CaB2O4 (Pna21): theory against experiment

Density. Experiment gives 3.052 g/cm³ (III, high-pressure form). Calculations give 3.36 g/cm³ with r2SCAN.